Simulation summary

We ran r2SCAN with HSE06 band edges on a Co dopant on a Mg site (Co_{Mg}) in Mg₂ZnP₂ (space group P3m1) (Wyckoff position 1a (0, 0, 0)) (remark: further charges may be stable) and found that its 0–0 transition energy for hole capture starting from charge state -1 is 1.12 eV, its d_FC (hole capture, initial charge state -1) is 0.41 eV, its average phonon energy for hole capture in charge state -1 is 27 meV, its lower-bound estimate of the Huang–Rhys parameter S for hole trapping in charge state -1 is 15.2, its classical activation barrier to radiationless hole capture at a centre of charge -1 is 0.31 eV and its peak photon energy emitted if hole capture by the -1 charge state is radiative is 0.71 eV.

We ran CCSD(T) embedded in RPA+ on interstitial N (Nᵢ) diffusion in θ-Al₂O₃ (-1 charge state) (remark: this method missed its lab check) and found that its E_m along [0 1 0] is 1.02 eV.

We ran DFT (r2SCAN) on Zr₆ON(101̄0) surface (space group R3̄) (Zr₆ON-terminated, with Zr₆ON beneath) and found that its work function φ is 3.1 eV.

We ran r2SCAN+rVV10 with HSE06 band edges on a Sb dopant on a Ge site (Sb_{Ge}) in Tl₂GeSe₃ (space group P1̄) (under the most favorable growth conditions for the defect) and found that its formation energy in the +1 charge state with the Fermi level at the valence band maximum is 0.26 eV, its formation energy in the 0 charge state with the Fermi level at the valence band maximum is 1.07 eV and its formation energy in the -1 charge state with the Fermi level at the valence band maximum is 1.40 eV.